Simulation summary

As measured, unstrained InAgSe2 (I-42d) has a band gap of 1.18 eV. Calculations on InAgSe2 in P2/m, No. 10 (in the unit cell of YAgSe2) with HSE06 yield a calculated energy band gap of 0.4 eV.
Calculations on N3Cl (chlorine azide) in Cmc21, No. 36 (under an applied pressure of 4 GPa) with HISS yield a calculated energy band gap of 4.2 eV.